Calculated properties

HfCo2Ge [P4/mmm, no. 123] by PBEsol => volume 13.4 Å³ per atom
CdZn3SeSTe2 [P3m1, no. 156], superlattice with a 3 + 3 repeat by Stillinger-Weber (force field) => volume 25.9 Å³ per atom